Computed values

corundum-type titanium sesquioxide (space group R$\bar{3}$c), (0001) surface, thickness t = 4.6 Å by SevenNet-0 (machine-learned potential) → specific surface energy 1.0 J/m2
ordered In$_{0.25}$Al$_{0.75}$As (space group Cm), (010) surface, thickness t = 6.1 Å by PBE (remark: doubtful: it includes the strain energy of another functional's geometry) → specific surface energy 0.7 J/m2
alpha-wolfram, (110) surface, thickness t = 11.2 Å by PBEsol → specific surface energy 3.6 J/m2 [experimental value: W (Im-3m): mean surface energy = 2.9 J/m² (crystal-vapour)]
rocksalt tantalum monocarbide (space group Fm$\bar{3}$m), (110) surface, thickness t = 6.3 Å by SevenNet-0 (machine-learned potential) → specific surface energy 2.8 J/m2 [experimental value: TaC (phase not stated): mean surface energy = 1.29 J/m² (1373 K)]
B2 RuAl (space group Pm-3m), (110) surface, 16.8 Å film by LDA (remark: doubtful: it includes the strain energy of another functional's geometry) → specific surface energy 2.7 J/m2
ordered Sc$_{0.5}$Ga$_{0.5}$N (space group P3m1), (11$\bar{2}$0) surface, thickness t = 8.4 Å by r2SCAN → specific surface energy 1.5 J/m2
HfSiC2 (space group R3m), (11-20) surface, 6.6 Å film by PBEsol → specific surface energy 1.7 J/m2
O5 Sn2 Zn1 (space group Cmcm), (001) surface, thickness t = 10.4 Å by PBE → specific surface energy 1.5 J/m2
wurtzite gallium(III) phosphide (space group P6$_{3}$mc), (10$\bar{1}$0) surface, thickness t = 10.1 Å by PBE+D3(BJ) (remark: doubtful: it includes the strain energy of another functional's geometry) → specific surface energy 0.9 J/m2 [experimental value: GaP (F-43m): surface energy = 0.94 J/m² ((110) face, fracture energy, fracture experiments)]
monoclinic caustic soda (space group P2$_{1}$/m), (010) surface, thickness t = 5.1 Å by r2SCAN → specific surface energy 0.6 J/m2
Al2 Co1 Ni1 (space group P4/mmm), (110) surface, thickness t = 6.1 Å by PBE → specific surface energy 1.8 J/m2
AlB2-type lutetium diboride, (11$\bar{2}$0) surface, thickness t = 6.4 Å by r2SCAN → specific surface energy 2.6 J/m2
rocksalt zirconium mononitride (space group Fm$\bar{3}$m), (001) surface, thickness t = 9.2 Å by PBE → specific surface energy 1.4 J/m2
h-BN-type magnesia, (10$\bar{1}$0) surface, thickness t = 18.1 Å by PET-OMAD-S (machine-learned potential) → specific surface energy 1.2 J/m2 [experimental value: MgO (Fm-3m): surface energy = 1.2 J/m² (298 K)]
zincblende cadmium(II) sulfide (space group F$\bar{4}$3m), (110) surface, thickness t = 6.3 Å by PET-OMat-S+D3(BJ) (machine-learned potential) → specific surface energy 0.6 J/m2
C1 Si6 Sn1 (space group R3m), (11$\bar{2}$0) surface, thickness t = 11.2 Å by LDA (remark: doubtful: it includes the strain energy of another functional's geometry) → specific surface energy 1.1 J/m2
α-tungstic oxide (space group P4/ncc), (100) surface, thickness t = 5.3 Å by PBE → specific surface energy 0.8 J/m2
Ba2 La1 O6 Ta1 (space group C2/m), (010) surface, thickness t = 6.1 Å by PBE → specific surface energy 1.0 J/m2
Al2 In1 N4 Y1 (space group R3m), (11$\bar{2}$0) surface, thickness t = 4.7 Å by PET-MAD-S 1.6 (machine-learned potential) → specific surface energy 1.2 J/m2
B27 titanium monosilicide, (001) surface, thickness t = 9.9 Å by PW91 (remark: doubtful: it includes the strain energy of another functional's geometry) → specific surface energy 2.4 J/m2
hexagonal close-packed technetium, (10$\bar{1}$0) surface, thickness t = 11.8 Å by PBEsol → specific surface energy 2.9 J/m2
ScCdInO4 (space group R3m), (11-20) surface, 8.5 Å film by PBE (remark: doubtful: it includes the strain energy of another functional's geometry) → specific surface energy 1.0 J/m2
anti-ThCr2Si2-type Gd$_{2}$BiO$_{2}$, (101) surface, thickness t = 7.4 Å by MACE-MPA-0 (machine-learned potential) → specific surface energy 0.8 J/m2
Hf1 N3 Ti1 Zr1 (space group Imm2), (010) surface, thickness t = 6.7 Å by PBE (remark: doubtful: it includes the strain energy of another functional's geometry) → specific surface energy 1.3 J/m2
In2SbAs (space group P-4m2), (100) surface, 11.4 Å film by PBE → specific surface energy 0.4 J/m2
zincblende cadmium(II) oxide, (110) surface, thickness t = 9.0 Å by rSCAN (remark: doubtful: it includes the strain energy of another functional's geometry) → specific surface energy 0.9 J/m2 [experimental value: CdO (Fm-3m): mean surface energy = 0.5 J/m² (rough surface enthalpy from heat of dissolution of powder, heat of solution calorimetry)]
Cs1 Lu1 S2 (space group P6$_{3}$/mmc), (11$\bar{2}$0) surface, thickness t = 7.9 Å by PET-OMAD-S (machine-learned potential) → specific surface energy 0.4 J/m2
Heusler-type trimanganese silicide, (110) surface, thickness t = 5.9 Å by PBEsol (remark: doubtful) → specific surface energy 2.7 J/m2
Pt2SSe2Te (space group Cm), (010) surface, 3.8 Å film by r2SCAN (remark: doubtful: it includes the strain energy of another functional's geometry) → specific surface energy 0.5 J/m2
L12 PdAu$_{3}$ (space group Pm$\bar{3}$m), (111) surface, thickness t = 7.1 Å by EAM (force field) → specific surface energy 1.1 J/m2
Al3 Cu1 Pt1 (space group P3m1), (11$\bar{2}$0) surface, thickness t = 6.4 Å by PBE → specific surface energy 1.2 J/m2
Nb1 Ru2 Ti1 (space group Fm$\bar{3}$m), (110) surface, thickness t = 8.8 Å by PBE → specific surface energy 2.1 J/m2